FeCo2Ni in P4/mmm, no. 123 / r²SCAN / density ρ 8.81 g/cm^3 / ΔE vs. competing phases 66 meV atom⁻¹ / cohesive energy E_c 4.75 eV/atom / DOS at E_F 0.71 per eV per atom
PbSb2O6-type SrSb2O6 in P-31m / r²SCAN+rVV10 / enthalpy of formation -2.14 eV/atom
Ca4NiSn8P8 in R-3m, no. 166 / r²SCAN / density ρ 4.75 g/cm^3 / ΔE vs. competing phases 80 meV atom⁻¹ / cohesive energy E_c 3.67 eV/atom / DOS at E_F 0.08 per eV per atom
Ag8Al7TcF32 in P-1, no. 2 / r²SCAN / density ρ 4.82 g/cm^3 / cohesive energy E_c 4.54 eV/atom
CsAs2Se3 in Pnma, no. 62, H_i / the study of a defect (r²SCAN+rVV10, against HSE06's band edges) / defect formation energy of interstitial hydrogen in the +1 charge state for E_F at the top of the valence band 0.43 eV / mid-gap defect formation energy in the most favourable chemical-potential limit 1.24 eV
Ca4Si3B18 in I-4m2 / r²SCAN / net magnetization 0.00 μB/atom
MnFe2S4 in I-4 / r²SCAN / shear modulus 18 GPa / Young modulus 46 GPa
Al2SiO5 in C2/m, (20-1) surface / r²SCAN / surface formation energy 0.97 J/m2